Crystal & Symmetry & System & Method & S (600 K, doping 1e+18 cm⁻³) [μV/K] & S (600 K, doping 1e+19 cm⁻³) [μV/K] & S (600 K, doping 1e+20 cm⁻³) [μV/K] & S (600 K, doping 1e+21 cm⁻³) [μV/K] \\
\hline
AuCsS & Cmcm, #63 & CB electrons & HSE06 + spin-orbit coupling & -528 & -331 & -148 & -63 \\